crystal & space group & case & theory & lowest zone-centre optic mode frequency (negative when imaginary) [cm-1] \\
\hline
Ag3CuI4 & R-3m & - & PET-OMAD-S (machine-learned potential) & 16.16 \\
GaAlNP & P3m1 & at a pressure of 6 GPa & GGA-PBEsol & 54.36 \\
MgCdS2 & P4/mmm & - & GGA-PBE & 77.79 \\
LiBS2 & I-42d & - & GGA-PBE & 158.6 \\
rhombohedral Sb & R-3m & -2.4% (0001) biaxial strain & GGA-PBEsol & 105.4 \\
Sn & P63/mmc & - & GGA-PBEsol & 26.56 \\
K2LaAlTe4 & C2/m & - & MACE-MPA-0+D3(BJ) (machine-learned potential) & 21.04 \\
PtS2 & P-3m1 & +3% uniaxial strain along [1-100], other dimensions held & optB88-vdW & 276.2 \\